First-principles data

Within PBEsol, RuC2 in Pmmn is found to have a bulk modulus of 194 GPa.
ordered InAl0.5Ga0.5O3 in R3 was studied in PBE, where its bulk modulus equals 178 GPa.
Within MACE-MPA-0 (machine-learned potential), Sc2InGaO6 in R3 is found to have a bulk modulus of 162 GPa.
PdPtGeSi in Pm was studied in PET-MAD-S 1.6 (machine-learned potential), where its bulk modulus equals 149 GPa.
Within MACE-MPA-0 (machine-learned potential), Mg4CoNi in C222 is found to have a bulk modulus of 61 GPa.
Li9P2N in R-3m was studied in PBEsol, where its bulk modulus equals 35 GPa.
In experiments on GaN (hexagonal, P63mc), the bulk modulus is 188 GPa. zinc-blende GaN in F-43m was studied in r2SCAN, where its bulk modulus equals 197 GPa.
Within PBEsol, LiGaS2 in Pmn21 is found to have a bulk modulus of 43 GPa.
Within r2SCAN+D3(BJ), ordered In0.5Al0.25Ga0.25Te in P3m1 is found to have a bulk modulus of 24 GPa.
InGa2P2As in P3m1 was studied in GFN1-xTB (tight binding), where its bulk modulus equals 69 GPa.
Within PBEsol, ordered MgSi0.5Ge0.5O3 in Cm is found to have a bulk modulus of 129 GPa.
Within PET-MAD-S 1.6 (machine-learned potential), Cd12S10TeSe in P1 is found to have a bulk modulus of 57 GPa.
Within PET-OMAD-S (machine-learned potential), PbCdSSe in R3m is found to have a bulk modulus of 63 GPa.
Within MACE-MPA-0 (machine-learned potential), MoSiC2 in R3m is found to have a bulk modulus of 165 GPa.
AlB2P2As in P3m1 was studied in PET-OMAD-S (machine-learned potential), where its bulk modulus equals 112 GPa.
Au2Ge2Te5 in P-3m1 was studied in PET-OMAD-S (machine-learned potential) (remark: doubtful: the cell is unstable against strain in DFT), where its bulk modulus equals 69 GPa.